| Crystal | Space group | Theory | μ0H_a (r2SCAN, self-consistent) [T] | Magnetic hardness parameter κ (self-consistent r2SCAN) | Upper bound on the magnetic energy product calculated self-consistently with r²SCAN [kJ/m³] | Magnetic polarization (J = μ_0M) from r2SCAN [T] |
|---|---|---|---|---|---|---|
| Fe$_{2}$IrBe | P4$_{2}$/mmc | r2SCAN | -16.8 | 0.00 | 0 | 1.48 |
| Fe$_{3}$Ge | I4/mmm | r2SCAN | 1.7 | 0.69 | 670 | 1.84 |
| CoCr$_{3}$Te$_{6}$ | P$\bar{3}$1c | r2SCAN | 14.1 | 4.00 | 39 | 0.44 |
| MnScCr$_{2}$Te$_{6}$ | P$\bar{3}$1m | r2SCAN | -20.0 | 0.00 | 0 | 0.44 |
| TaFe$_{4}$Si | P6$_{3}$mc | r2SCAN | -2.5 | 0.00 | 0 | 1.33 |
| Mn$_{13}$Ir$_{7}$ | P4/m | r2SCAN | 27.5 | 5.32 | 47 | 0.49 |
| Fe$_{4}$CoPd$_{6}$Pt$_{7}$ | Pmm2 | r2SCAN | 17.0 | 3.08 | 159 | 0.89 |
| Fe$_{5}$AlB$_{2}$ | I4/mcm | r2SCAN | -1.3 | 0.00 | 0 | 1.63 |
| FeCo$_{2}$B | Pnma | r2SCAN | 0.9 | 0.50 | 578 | 1.70 |